DFT results

Q: What does rVV10 give for C6Cl2As2S4 in P21/c?
A: The DOS within ~0.4 eV of EF is 0.100 states/eV per atom.

Q: What does r2SCAN+SOC give for Ti4NbW3Cu4 in P-1, triclinic (pressurized to 10 GPa)?
A: The DOS within ~0.4 eV of EF is 0.605 states/eV per atom.

Task: estimate the optB86b-vdW result for FeNi2S4 in Fd-3m, cubic (in the unit cell of FeCr2S4) (remark: doubtful).
Answer: DOS within ~0.4 eV of EF 0.622 states/eV per atom, spin polarization near the Fermi level -30.85 % and maximum site-projected spin moment 2.738 μB

Task: estimate the DFT-HSE06 result for Sc3Ag3VSe8 in R-3m, rhombohedral.
Answer: DOS within ~0.4 eV of EF 0.335 states/eV per atom, spin polarization near the Fermi level 18.22 % and maximum site-projected spin moment 1.914 μB

Task: estimate the DFT-PBEsol result for MgTaRuCu in F-43m, cubic.
Answer: DOS within ~0.4 eV of EF 0.725 states/eV per atom

Q: What does r2SCAN+D3(BJ) give for arsenic dioxide in Im-3m, cubic?
A: The DOS within ~0.4 eV of EF is 0.434 states/eV per atom.

Q: What does EV93 give for Pd2TeSe3 in Pc?
A: The DOS within ~0.4 eV of EF is 0.585 states/eV per atom.

Task: estimate the DFT-r2SCAN result for ZrMn2Pd9 in P4/mmm, tetragonal.
Answer: DOS within ~0.4 eV of EF 0.628 states/eV per atom, spin polarization near the Fermi level -9.32 % and maximum site-projected spin moment 4.204 μB

Task: estimate the WC result for Sr4Sc2C in I4_1/amd, tetragonal (pressurized to 4.5 GPa).
Answer: DOS within ~0.4 eV of EF 1.866 states/eV per atom

Task: estimate the DFT (LDA) result for Fe2BC3 in Fmm2, orthorhombic (in the unit cell of Ru2BC3).
Answer: DOS within ~0.4 eV of EF 0.796 states/eV per atom, spin polarization near the Fermi level -57.21 % and maximum site-projected spin moment 2.239 μB

Task: estimate the SCAN result for Zr4S5Se2Te in P3m1, trigonal (pressurized to 8 GPa) (remark: doubtful: the average over energy may be far from the value at the Fermi level itself, and can even change the other way).
Answer: DOS within ~0.4 eV of EF 0.375 states/eV per atom

Q: What does DFT-PBEsol give for CoPt2Ni9 in P-3m1, trigonal ((0001)-plane biaxial strain: -1%)?
A: The DOS within ~0.4 eV of EF is 1.422 states/eV per atom, the spin polarization near the Fermi level is -57.43 %, the maximum site-projected spin moment is 1.869 μB, the total energy per atom referenced to zero strain is 3.511 meV atom⁻¹ and the average in-plane stress (tensile positive) is -5.105 GPa.

Q: What does DFT-HSE06 give for TiSn3S7Te in P3m1, trigonal (under uniaxial strain of -1.2% in the [11-20] direction) (remark: doubtful: the average over energy may be far from the value at the Fermi level itself, and can even change the other way)?
A: The DOS within ~0.4 eV of EF is 0.142 states/eV per atom.

Task: estimate the rSCAN result for W3MoGe2Si6 in Pm, monoclinic (under uniaxial strain of +2% in the [010] direction).
Answer: DOS within ~0.4 eV of EF 0.127 states/eV per atom

Task: estimate the DFT-r2SCAN result for Ba3SrFe2Se9 in P3m1 (remark: not the ground state).
Answer: DOS within ~0.4 eV of EF 0.495 states/eV per atom, arithmetic mean of the Voigt and Reuss shear moduli 5.12 GPa, Hill Young's modulus EH 14.70 GPa, maximum site-projected spin moment 3.437 μB and isotropic Poisson ratio (VRH) 0.436

Q: What does GAM give for Ti3Nb4N7 in R-3m, rhombohedral (pressurized to 3 GPa)?
A: The DOS within ~0.4 eV of EF is 0.467 states/eV per atom.

Q: What does rev-vdW-DF2 give for Zr3S2Se2Te2 in P3m1, trigonal (P3m1-ordered, unlike-pair fraction 26%)?
A: The DOS within ~0.4 eV of EF is 0.546 states/eV per atom.

Task: estimate the DFT-r2SCAN result for Ba3ScAl2O9 in P-3m1, trigonal (in the unit cell of Ba3ScFe2O9).
Answer: DOS within ~0.4 eV of EF 0.839 states/eV per atom

Q: What does DFT-r2SCAN give for Pd10CdGaAs2 in Pmmm, orthorhombic ((100)-plane biaxial strain: -0.5%)?
A: The DOS within ~0.4 eV of EF is 0.297 states/eV per atom, the total energy per atom referenced to zero strain is 0.484 meV atom⁻¹ and the average in-plane stress (tensile positive) is -0.930 GPa.

Task: estimate the DFT-PBEsol result for Fe7Pt2Co5 in P4/mmm, tetragonal (pressurized to 12 GPa).
Answer: DOS within ~0.4 eV of EF 0.867 states/eV per atom, spin polarization near the Fermi level -45.62 % and maximum site-projected spin moment 2.671 μB

Q: What does DFT-PBEsol give for VMnCo4Ga2 in R-3m, rhombohedral ((0001)-plane biaxial strain: -1.5%)?
A: The DOS within ~0.4 eV of EF is 0.697 states/eV per atom, the spin polarization near the Fermi level is 31.12 %, the maximum site-projected spin moment is 2.769 μB, the total energy per atom referenced to zero strain is 6.968 meV atom⁻¹ and the average in-plane stress (tensile positive) is -6.760 GPa.

Task: estimate the DFT-PBEsol result for Ti2VIr2CoAl2 in P-4m2, tetragonal (P-4m2-ordered, unlike-pair fraction 33%).
Answer: DOS within ~0.4 eV of EF 0.566 states/eV per atom, spin polarization near the Fermi level -40.98 %, maximum site-projected spin moment 1.502 μB and energy relative to the P-4m2 ordering with 100% unlike pairs 66.21 meV atom⁻¹

Task: estimate the optB88-vdW result for Ba2SrAl2SnS9 in P-3m1, trigonal.
Answer: DOS within ~0.4 eV of EF 0.554 states/eV per atom

Task: estimate the AM05 result for BaSr3Cd4Bi4S2 in Amm2, orthorhombic (pressurized to 6 GPa) (remark: doubtful).
Answer: DOS within ~0.4 eV of EF 0.281 states/eV per atom